Simulation summary

Heusler Ni₂VSn [Fm3̄m]
functional: revPBE+D3
ΔEf: -0.17 eV atom⁻¹